DFT results

* an adlayer of NH on Si/Ti-terminated Ti5Si3(0001), 1.44 nm² cell: optB88-vdW//rev-vdW-DF2 (remark: not checked against measurements; the program warned about an electronic state) mean formation energy per adsorbate at 0.7 per nm², against NH3(g) and H2(g) -2.06 eV
* (CH3)3CN adlayer on Si-terminated Mo5Si3(110), 1.68 nm² cell: r²SCAN+rVV10//rev-vdW-DF2 (remark: not checked against measurements) adlayer formation energy per adsorbate at 4.2 nm⁻², from CH4(g), NH3(g) and H2(g) 2.46 eV
* BH/Mo(110), 1.12 nm² cell: optB88-vdW//rev-vdW-DF2 mean formation energy per adsorbate at 0.9 per nm², against BH3(g) and H2(g) -1.51 eV, mean formation energy per adsorbate at 5.3 per nm², against BH3(g) and H2(g) -1.85 eV, mean formation energy per adsorbate at 8.0 per nm², against BH3(g) and H2(g) -1.81 eV, mean formation energy per adsorbate at 10.7 per nm², against BH3(g) and H2(g) -1.78 eV, mean formation energy per adsorbate at 14.3 per nm², against BH3(g) and H2(g) -1.73 eV, mean formation energy per adsorbate at 16.9 per nm², against BH3(g) and H2(g) -1.58 eV
* Cl-covered tetragonal WSi2(112) surface with Si termination (atomic Cl adlayer), 1.24 nm² cell: optB88-vdW//rev-vdW-DF2 (remark: not checked against measurements; the surface itself rearranges) adsorbate formation energy averaged over the layer, 6.4 nm⁻², with the chemical potential set by Cl2(g) -2.17 eV, adsorbate formation energy averaged over the layer, 8.0 nm⁻², with the chemical potential set by Cl2(g) -2.02 eV, adsorbate formation energy averaged over the layer, 9.6 nm⁻², with the chemical potential set by Cl2(g) -1.89 eV, adsorbate formation energy averaged over the layer, 10.5 nm⁻², with the chemical potential set by Cl2(g) -1.82 eV